Compound & Space group & Theory & Remark & Theoretical electronic band gap [eV] \\
\hline
Zr$_2$HfK$_2$S$_6$ & C2/m & DFT-HSE06 & - & 0.0 \\
Na3Rh3TiS8 & R-3m & DFT-HSE06 & - & 1.8 \\
RuPtO$_4$ & P2$_1$/c & DFT-HSE06 & - & 1.7 \\
AgSrAsO$_4$ & Imma & DFT-HSE06 & - & 3.1 \\
Rb$_2$F$_{13}$ & P-1 & DFT-HSE06 & - & 4.0 \\
PuNiYO$_6$ & P-31c & DFT-HSE06 & - & 2.7 \\
VNiTl$_2$F$_6$ & Fm-3m & DFT-HSE06 & - & 2.6 \\
CuFe$_5$P$_6$O$_{24}$ & R3 & DFT-HSE06 & - & 2.1 \\
CdErTlCl$_6$ & P-31c & DFT-HSE06 & 4f levels left out & 4.7 \\
LaLiSi & P-62m & DFT-HSE06 & - & 0.0 \\
K$_{3}$TmSb$_{2}$O$_{6}$ & P$\bar{3}$m1 & DFT-HSE06 & 4f levels left out & 3.8 \\
CdPdF4 & I4/mcm & DFT-HSE06 & - & 3.4 \\